First-principles data

amorphous Si₄₄N₆₂H₂₆ (a model of SiN:H at 20 at.% H concentration), reaction Si-N + HF → Si-F + H-N of one molecule with one Si-N bond, at one 1.8 Å bond picked as typical, with the attacked Si bonded to 4 N, and the leaving N to 3 Si at angles of 113° and 140° to the bond by PBE0-D3(BJ) on r²SCAN+rVV10 geometries (remark: the glass is a bond-switching model; the attacked bond doesn't fully break) → calculated supercell band gap at Γ in the product state 5.96 eV
gas-phase dissociation MoCpMe2⁺ → MoMe2 + Cp⁺ by ωB97M-V//ωB97X-D3(BJ) (remark: not checked against measurements; a ground state's spin is unsure) → energy change on dissociation at 0 K 5.43 eV
short-circuited Cu(001)/PbTiO₃(001)/Cu(001) capacitor with a tetragonal P4mm film, 17 cation planes thick, ending in PbO, fcc Cu strained to fit the film, abrupt single-domain model by r²SCAN+rVV10 (remark: this method missed its lab check; the electrode is strained by up to 8.7%; a band edge is near the Fermi level in r2SCAN+rVV10, so carriers may spill into the film; includes any change in the interface's bonding) → Φn(P away from electrode) − Φn(P toward electrode) 1.08 eV, ferroelectric modulation of the electron barrier height after scaling to a thick film (polarisation away from minus towards the electrode) 1.32 eV, screening length λ_eff 0.064 Å
gas-phase dissociative electron attachment e⁻ + BCl2(NEtMe) → BCl(NEtMe)⁻ + Cl by r²SCAN-D4//ωB97X-D3(BJ) (remark: not checked against measurements) → thermodynamic threshold energy at 0 K 4.66 eV
amorphous In-Zn oxide (In:Zn = 1:1), O atom (bonded to 4 In; to 3 In without the defect; 3.24 Å from the defect) at interstitial H (charge -1; as H on metal; nearest metals Zn at 1.6 Å, In at 1.9 Å, Zn at 2.4 Å, Zn at 2.7 Å and In at 2.8 Å) by r2SCAN (remark: not checked against measurements; a learned potential made the glass; usually not the lowest form at this charge; without the cell's charged background, about 0.2 eV higher per unit of positive charge; with the core hole its sign may differ) → O 1s binding energy shift in the initial-state approximation, relative to the O mean in the pristine film -0.29 eV, ΔEB(O 1s, initial state) with respect to the same site in the defect-free cell -0.05 eV
tetragonal (P42/nmc) ZrO2 with Y on 12.5% of the cation sites and compensating vacancies on 3.12% of the O sites, with the dopants clustered on neighbouring sites, stress-free, Zr28Y4O62 cell by r²SCAN+rVV10 → volume/cation 33.87 Å³
m-HfO₂(001) on a-SiO₂, O atom (bonded to 1 Si at 1.66 Å and 2 Hf at 2.18 to 2.26 Å; 2.1 Å from the defect's centre; 0.1 Å into the amorphous SiO2 from the interface) at an O vacancy (charge +2; 0.5 Å into the monoclinic HfO2 from the interface) in a stack by r²SCAN ΔSCF on HSE06 geometries (remark: atoms' shifts narrowly missed their lab check; one small model of the interface; atoms move off their sites; includes this model's interface dipole) → O 1s core-level shift relative to the mean binding energy inside the defect-free monoclinic HfO₂ 1.89 eV
zirconium trialuminide [I4/mmm], random substitution of aluminum by zirconium, D023 structure, 12.0 per 100 lattice sites, or 16% of the Al sites, atoms at rest, averaged over directions by LDA + Kubo-Greenwood on PBEsol geometries (remark: not checked against measurements) → residual resistivity ρ0 160 micro-ohm cm, specific residual resistivity of the defects ρ0/c 13 μΩ cm per % of sites
IrGe₄ [P3₁21], r2SCAN structure by r²SCAN with spin–orbit coupling → specific Sharvin conductance, (0001) plane 0.253 ×10¹⁵ S/m², specific Sharvin conductance, (10-10) plane 0.116 ×10¹⁵ S/m², specific Sharvin conductance, (11-20) plane 0.114 ×10¹⁵ S/m², specific Sharvin conductance, (10-11) plane 0.176 ×10¹⁵ S/m²
gaseous Ru(OAc)2⁺, quartet, cation of: bis(acetato)ruthenium by ωB97X-D3(BJ) → Hirshfeld charge on Ru 0.90 e, Hirshfeld charge on each acetato ligand 0.05 e, Hirshfeld spin population on the Ru atom 2.65, Hirshfeld spin population on each acetato ligand 0.18
adsorbed CH₃CHCHC on Mo(110) by RPBE//rev-vdW-DF2 (remark: the same calculation in rev-vdW-DF2 missed its lab check) → energy of formation from CH₄(g) and H₂(g) 3.90 eV
Nb at the W site of a free-standing 2H-phase Janus WSSe monolayer by rev-vdW-DF2 (remark: not checked against measurements) → ΔHf of the neutral defect from bcc Nb and bcc W -0.63 eV